crystal; theory; remark; 0 K bond dissociation energy [eV]
the gas-phase dissociation SiMe3(OiPr) → SiMe2(OiPr) + CH3; B2GP-PLYP-D3(BJ)//ωB97X-D3(BJ); not checked against measurements; 3.89